formula; space group; method; remark; result
RbZn4P3; P4/mmm; r2SCAN with spin–orbit coupling; The undoped crystal's own electrons and holes change the coefficient by 10 μV/K or more up to 10¹⁹ per cm³ at 600 K and up to 10²⁰ at 900 K, and the second set's often at heavier doping and lower temperature too. Those values, of which some even have their sign reversed, hang on the gap, and on giving electrons and holes the same relaxation time. r2SCAN usually makes a gap too narrow. HSE06 gives these bands a gap of 0.96 eV; "intrinsic carrier density at 300 K 3.6e+15 cm⁻³; intrinsic carrier density at 600 K 9.2e+17 cm⁻³; intrinsic carrier density at 900 K 7e+18 cm⁻³"
CaTiS3; Pnma; r2SCAN with spin–orbit coupling; The undoped crystal's own electrons and holes change the coefficient by 10 μV/K or more up to 10¹⁸ per cm³ at 600 K and up to 10¹⁹ at 900 K, and the second set's often at heavier doping and lower temperature too. Those values, of which some even have their sign reversed, hang on the gap, and on giving electrons and holes the same relaxation time. r2SCAN usually makes a gap too narrow. HSE06 gives these bands a gap of 1.00 eV; "intrinsic carrier density at 300 K 6.1e+14 cm⁻³; intrinsic carrier density at 600 K 4.1e+17 cm⁻³; intrinsic carrier density at 900 K 5.6e+18 cm⁻³"
Cd2Hg2MgSe5; I-4m2; r2SCAN with spin–orbit coupling; The undoped crystal's own electrons and holes change the coefficient by 10 μV/K or more up to 10¹⁸ per cm³ at 600 K and up to 10¹⁹ at 900 K, and the second set's often at heavier doping and lower temperature too. Those values, of which some even have their sign reversed, hang on the gap, and on giving electrons and holes the same relaxation time. r2SCAN usually makes a gap too narrow. HSE06 gives these bands a gap of 0.86 eV; "intrinsic carrier density at 300 K 5.2e+14 cm⁻³; intrinsic carrier density at 600 K 1.5e+17 cm⁻³; intrinsic carrier density at 900 K 1.4e+18 cm⁻³"
Sc2SiS; R-3m; r2SCAN with spin–orbit coupling; The undoped crystal's own electrons and holes change the coefficient by 10 μV/K or more up to 10²¹ per cm³ at 300 K, up to 10²¹ at 600 K and up to 10²¹ at 900 K, and the second set's often at heavier doping and lower temperature too. Those values, of which some even have their sign reversed, hang on the overlap, and on giving electrons and holes the same relaxation time. r2SCAN can close a real gap. HSE06 gives these bands no gap; "intrinsic carrier density at 300 K 1.4e+21 cm⁻³; intrinsic carrier density at 600 K 1.5e+21 cm⁻³; intrinsic carrier density at 900 K 1.6e+21 cm⁻³"
SnP2S6; R3; r2SCAN with spin–orbit coupling; -; intrinsic carrier density at 900 K 2.1e+16 cm⁻³
WYB4; Pbam; HSE06 with spin–orbit coupling; -; "intrinsic carrier density at 300 K 8.8e+15 cm⁻³; intrinsic carrier density at 600 K 2e+18 cm⁻³; intrinsic carrier density at 900 K 1.7e+19 cm⁻³"
Sn2Bi2Te5; P-3m1; r2SCAN with spin–orbit coupling; The undoped crystal's own electrons and holes change the coefficient by 10 μV/K or more up to 10¹⁹ per cm³ at 300 K, up to 10²⁰ at 600 K and up to 10²⁰ at 900 K, and the second set's often at heavier doping and lower temperature too. Those values hang on the overlap, and on giving electrons and holes the same relaxation time. r2SCAN can close a real gap. HSE06 gives these bands no gap; "intrinsic carrier density at 300 K 1.4e+19 cm⁻³; intrinsic carrier density at 600 K 4.8e+19 cm⁻³; intrinsic carrier density at 900 K 9.4e+19 cm⁻³"
Bi2PrLi3; P-3m1; HSE06 hybrid DFT; -; "intrinsic carrier density at 300 K 1.2e+19 cm⁻³; intrinsic carrier density at 600 K 2.8e+19 cm⁻³; intrinsic carrier density at 900 K 5.2e+19 cm⁻³"
AlPtTa; F-43m; r2SCAN with spin–orbit coupling; The undoped crystal's own electrons and holes change the coefficient by 10 μV/K or more up to 10¹⁸ per cm³ at 600 K and up to 10¹⁹ at 900 K, and the second set's often at heavier doping and lower temperature too. Those values hang on the gap, and on giving electrons and holes the same relaxation time. HSE06 gives these bands a gap of 1.12 eV; "intrinsic carrier density at 600 K 8.2e+16 cm⁻³; intrinsic carrier density at 900 K 1.6e+18 cm⁻³"
ZnLaPO; P4/nmm; r2SCAN with spin–orbit coupling; The undoped crystal's own electrons and holes change the coefficient by 10 μV/K or more up to 10¹⁸ per cm³ at 900 K, and the second set's often at heavier doping and lower temperature too. Those values hang on the gap, and on giving electrons and holes the same relaxation time. r2SCAN usually makes a gap too narrow. HSE06 gives these bands a gap of 1.40 eV; "intrinsic carrier density at 600 K 8e+15 cm⁻³; intrinsic carrier density at 900 K 2.8e+17 cm⁻³"
BeCdSn2P4; I-4; r2SCAN with spin–orbit coupling; -; "intrinsic carrier density at 600 K 5.9e+14 cm⁻³; intrinsic carrier density at 900 K 5.8e+16 cm⁻³"
GaSr6N5; P63/mcm; HSE06 with spin–orbit coupling; -; intrinsic carrier density at 900 K 1.1e+17 cm⁻³